Ag3Zn3Sn2 (Pmm2) by PET-OMat-S (machine-learned potential) → lowest optical phonon at the zone centre (negative if imaginary) 25.20 cm⁻¹
Y$_2$ScInN$_4$ (#139), (110) in-plane biaxial strain of -2% by DFT-PBE → lowest optical phonon at the zone centre (negative if imaginary) 99.28 cm⁻¹
K$_2$NaInAs$_2$ (#72), fixed K$_2$NaGaAs$_2$ cell by DFT-PBE → lowest optical phonon at the zone centre (negative if imaginary) 71.16 cm⁻¹
BaPtSb (#187) by DFT-PBE → lowest optical phonon at the zone centre (negative if imaginary) 53.25 cm⁻¹
SiO$_2$ (#227), +2.4% [111] uniaxial strain by DFT-PBEsol → lowest optical phonon at the zone centre (negative if imaginary) -89.01 cm⁻¹
Ta$_6$NbC$_7$ (#166) by PET-MAD-S 1.6 (machine-learned potential) → lowest optical phonon at the zone centre (negative if imaginary) 60.91 cm⁻¹
NaAlSi$_2$N$_4$ (#82) by PET-OMAD-S+D3(BJ) (machine-learned potential) → lowest optical phonon at the zone centre (negative if imaginary) 244.6 cm⁻¹
KF (Fm-3m), -2% uniaxial strain along [001] by DFT-PBEsol → lowest optical phonon at the zone centre (negative if imaginary) 175.7 cm⁻¹, mean electronic relative permittivity 2.028, long-wavelength refractive index (mean over directions) 1.424, birefringence (extraordinary less ordinary index) 0.000; vs lab value: unstrained KF (Fm-3m): electronic permittivity 1.83; unstrained KF (cubic, Fm-3m): refractive index 1.352
MgPbSSe (R3m) by DFT-PBE → lowest optical phonon at the zone centre (negative if imaginary) 66.96 cm⁻¹
InAlPSb (#160), (0001) in-plane biaxial strain of -2% by DFT (LDA) → lowest optical phonon at the zone centre (negative if imaginary) 50.76 cm⁻¹
chalcopyrite CuGaSe2 (I-42d), +3% biaxial strain in the (001) plane by PET-OMAD-S+D3(BJ) (machine-learned potential) → lowest optical phonon at the zone centre (negative if imaginary) 54.06 cm⁻¹
ordered HgS$_{0.8}$Se$_{0.2}$ (#160) by Stillinger-Weber (force field) → lowest optical phonon at the zone centre (negative if imaginary) 29.59 cm⁻¹
InAlNAs (#25) by PET-MAD-S 1.6 (machine-learned potential) → lowest optical phonon at the zone centre (negative if imaginary) 101.3 cm⁻¹
CdHgSSe (#160), -1.5% [0001] uniaxial strain by revPBE+D3(BJ) → lowest optical phonon at the zone centre (negative if imaginary) 17.56 cm⁻¹
KAg$_4$In$_6$ (#187) by PET-OMAD-S (machine-learned potential) → lowest optical phonon at the zone centre (negative if imaginary) 42.99 cm⁻¹
hexagonal WC (#187), (0001) in-plane biaxial strain of +0.5% by DFT-PBE → lowest optical phonon at the zone centre (negative if imaginary) 558.8 cm⁻¹
PtPdSi (#189), (0001) in-plane biaxial strain of -1% by DFT-PBE → lowest optical phonon at the zone centre (negative if imaginary) 52.90 cm⁻¹
B$_2$NP (#160), (0001) in-plane biaxial strain of +2%, no out-of-plane cell relaxation by DFT (LDA) → lowest optical phonon at the zone centre (negative if imaginary) 292.0 cm⁻¹
FeCoNi2 (I-4m2) by EAM (force field) → lowest optical phonon at the zone centre (negative if imaginary) 192.8 cm⁻¹
NaLiHfMoO$_6$ (#146) by DFT-PBEsol → lowest optical phonon at the zone centre (negative if imaginary) 119.4 cm⁻¹, mean electronic relative permittivity 5.654
CoAs$_6$Te$_2$ (#189) by DFT (LDA) → lowest optical phonon at the zone centre (negative if imaginary) -80.11 cm⁻¹
hcp Y by DFT-r2SCAN → lowest optical phonon at the zone centre (negative if imaginary) 84.73 cm⁻¹
NiCu$_3$ (#221) by DFT (LDA) → lowest optical phonon at the zone centre (negative if imaginary) 195.6 cm⁻¹
Al$_4$P$_3$N (#38) by GFN1-xTB (tight binding) → lowest optical phonon at the zone centre (negative if imaginary) 86.90 cm⁻¹